Computed values

r²SCAN+rVV10 run on vanadyl trifluoride [Pc] finished: phonon free energy at 50 K = 69 meV per atom, phonon free energy at 100 K = 66 meV per atom, phonon free energy at 200 K = 55 meV per atom, phonon free energy at 298 K = 37 meV per atom, phonon free energy at 600 K = -56 meV per atom, phonon free energy at 1000 K = -233 meV per atom